{"compound": "P-3m1 HfS2(0001)/P-3m1 CaCd2Sb2(0001)", "method": "r2SCAN+rVV10", "ideal work of separation [J m⁻²]": 0.449, "d_min (film–substrate) [Å]": 2.80, "interfacial dipole energy [eV]": 1.09}